First-principles data

Within HSE06, orthorhombic La2MgO4 (Cmce) is found to have a volume of 13.7 Å³ per atom.

Within HSE06, BaZn3(NH2)3ClF4 (P1) is found to have a volume of 13.8 Å³ per atom.

triclinic KNaSb2F10 (P1) was studied in r2SCAN+rVV10, where its volume equals 15.8 Å³ per atom.

triclinic Ca3Ag8BeV16O48 (P1) was studied in r2SCANh, where its volume equals 14.1 Å³ per atom.

Within optB86b-vdW, CsLiO (Pnma) is found to have a volume of 19.2 Å³ per atom.

Within r2SCAN+rVV10, triclinic FeW4(N2)2(N3)22Br (P1) is found to have a volume of 14.5 Å³ per atom.

hexagonal nickel(II) tellurite (P6_322) was studied in r2SCAN+U, where its volume equals 15.2 Å³ per atom.

tetragonal Ir2In3 (I4/mmm) was studied in r²SCAN, where its volume equals 18.5 Å³ per atom.

Within r²SCAN, Y3O4F (Cmc21) is found to have a volume of 16.8 Å³ per atom.

Within r²SCAN, orthorhombic Mo2TcGe3Si3 (Cmme) is found to have a volume of 14.8 Å³ per atom.

Within r²SCAN, CuV2O4 (Fd-3m) is found to have a volume of 10.3 Å³ per atom.

Pd3CuAs8 (R-3) was studied in r2SCAN+rVV10, where its volume equals 17.9 Å³ per atom.